At the GGA-PBEsol level, a CoMo5Nb6(001) slab (Immm) (slab thickness = 20.2 Å) shows a surface energy of 2.96 J/m².

According to rigid-ion Morse (force field), a MgO6Sc2Sn(10-10) slab (P-3m1) (slab thickness = 11.6 Å) has a surface energy of 0.77 J/m².

According to GGA-PBEsol, the (110) surface of Ba2Ta2O7 (C2/m) (6.2 Å film) has a surface energy of 0.47 J/m².

At the r²SCAN+SOC level, the (101) surface of VRuAg2 (P4/nmm) (8.6 Å film) (remark: doubtful: it includes the strain energy of another functional's geometry) shows a surface energy of 1.87 J/m².

According to GGA-PBEsol, the (10-10) surface of LaCuGa (P-62m) (6.1 Å film) has a surface energy of 1.23 J/m².

At the r2SCAN meta-GGA level, the (11-20) surface of Y3C2 (R-3m) (3.6 Å film) shows a surface energy of 1.22 J/m².

At the r²SCAN+SOC level, a Hf2Si(100) slab (I4/mcm) (slab thickness = 13.0 Å) (remark: doubtful: it includes the strain energy of another functional's geometry) shows a surface energy of 2.79 J/m².

At the WC level, an AsRhZr(110) slab (F-43m) (slab thickness = 10.7 Å) (remark: doubtful: it includes the strain energy of another functional's geometry) shows a surface energy of 1.94 J/m².